formula	symmetry	case	theory	result
zincblende MnS	-	-	Meep, on r²SCAN+rVV10 with the gap of HSE06	WGP ER (λ = 193 nm) 18.1 dB; wire grid polarizer transmission (193 nm) 38 %
Li5CuO3	P3m1	-	r²SCAN+U	mass density 3.16 g/cc; E_compound − E_competing phases 110 meV atom⁻¹
Zr4CN3	Pm-3m	spin-orbit: if heavy	r2SCAN	ρ(300 K) for 8 nm × 8 nm wire (r2SCAN, SOC-corrected where applicable) 24.3 uOhm cm
FeNbO4(011) slab	P21212	-	r²SCAN+U	E_surf 0.94 J/m²
RhPdAl2(110) slab	Fm-3m	-	r2SCAN	E_vac − EF 4.87 eV
Mo2Si2P5	R3m	-	r²SCAN+D4	mass density 4.25 g/cc; E_compound − E_competing phases 21 meV atom⁻¹; density of states at the Fermi energy 0.10 per eV per atom
Li3Ni3TaO7	R3	-	r²SCAN+U	mass density 6.36 g/cc; E_compound − E_competing phases 26 meV atom⁻¹
Ti2Ir4BeZn	R-3m	-	r2SCAN	mean atomic volume 13.5 Å³/atom
Fe7Co2(10-16) slab	P-3m1	-	r2SCAN	E_vac − EF 4.15 eV
In2Ga2SiTe4	C2	-	r²SCAN+rVV10	shear modulus 21 GPa; Young's modulus (Y) 53 GPa
orthorhombic Ti3Sn	-	-	r2SCAN	shear modulus 52 GPa; Young's modulus (Y) 137 GPa
Nb5C4N	P-3m1	-	isotropic Eliashberg theory in r²SCAN	superconducting critical temperature Tc from the isotropic Eliashberg equations 4.7 K